DFT results

| compound | functional | polycrystalline longitudinal elastic wave velocity v_l [km/s] | isotropic aggregate V_S [km/s] | Debye temperature from elastic wave velocities [K] |
|---|---|---|---|---|
| kappa-carbide Co3AlC | SevenNet-0 (machine-learned potential) | 6.934 | 3.413 | 524.1 |